HSE06+rVV10 on r2SCAN+rVV10 geometries predicts that one Ag atom on free-standing nanoporous graphene with a pore made by removing one carbon hexagon, its 6 rim atoms replaced by N (remark: the same calculation in r2SCAN+rVV10 missed its lab check) has a depth of the deepest binding site below the free-atom energy (positive if bound) of 3.04 eV and a ΔE at the most stable site, relative to an adatom on the defect-free sheet of -2.86 eV.
HSE06+rVV10 on r2SCAN+rVV10 geometries gives one Zr atom on free-standing graphene with a six-atom hole (one ring) whose 6 rim atoms are replaced by O (remark: the same calculation in r2SCAN+rVV10 missed its lab check; a lower state that displaces an atom of the sheet isn't counted) a depth of the deepest binding site below the free-atom energy (positive if bound) of 5.24 eV and a ΔE at the most stable site, relative to an adatom on the defect-free sheet of -3.23 eV.
RPBE on rescaled r2SCAN geometries gives a pair of substitutional In and Pt atoms on the Cu sublattice of copper (Fm$\bar{3}$m, No. 225) (108-site supercell) (remark: the same calculation in r2SCAN missed its lab check on indium's pairs in Cu and Ag) an E$_b$ of the most stable configuration found (E$_b$ > 0 for attraction) of 0.057 eV.
r2SCAN+rVV10 gives one Nb atom on free-standing monolayer 1H-WS2 with two neighbouring empty S columns (remark: this method missed its lab check) a depth of the deepest binding site below the free-atom energy (positive if bound) of 5.84 eV, an E$_{TS}$ (through-sheet penetration, free atom = 0) of -3.15 eV, an energy change on moving one Nb atom from the bulk to its most stable site of 0.92 eV, an energy relative to bulk Nb at the transition state for passing through of 3.61 eV, a ΔE at the most stable site, relative to an adatom on the defect-free sheet of -3.78 eV and an energy at the top of the pass-through path measured from the adatom state on the pristine monolayer of -1.09 eV.
r2SCAN+rVV10 gives one Bi atom on a free-standing 1H-MoSe$_2$ sheet missing one complete MoSe_6 trigonal prism (remark: this method missed its lab check; the empty opening is metastable) a depth of the deepest binding site below the free-atom energy (positive if bound) of 5.77 eV, an energy change on moving one Bi atom from the bulk to its most stable site of -3.22 eV and a ΔE at the most stable site, relative to an adatom on the defect-free sheet of -5.44 eV.
RPBE on r2SCAN+rVV10 geometries predicts that one Zn atom on free-standing monolayer 1H-MoS2 with a 21.8° tilt boundary of pentagons and heptagons, with S-S bonds (remark: the same calculation in r2SCAN+rVV10 missed its lab check) has a depth of the deepest binding site below the free-atom energy (positive if bound) of -0.22 eV and a ΔE at the most stable site, relative to an adatom on the defect-free sheet of 0.07 eV.
RPBE on rescaled r2SCAN geometries gives the C-C pair (C off-centre on a vacant Ni site) in NiAl (Pm-3m) (CsCl type structure, 108-site supercell, 2.97 Å apart, on lattice sites 4.05 Å apart, sharing 2 host neighbours, each C beside 1 Ni and 4 Al) (remark: not checked against measurements; the lone C has another site of nearly the same energy; may include binding to the vacancy beside C) an E$_b$ (positive if bound) of 0.195 eV.
rev-vdW-DF2 on r2SCAN+rVV10 geometries predicts that a single Ta atom on free-standing monolayer 1H-MoS$_2$ doped with O at both S sites of one column (remark: the same calculation in r2SCAN+rVV10 missed its lab check; a lower state that displaces an atom of the sheet isn't counted) has a depth of the deepest binding site below the free-atom energy (positive if bound) of 5.41 eV and a ΔE at the most stable site, relative to an adatom on the defect-free sheet of -2.24 eV.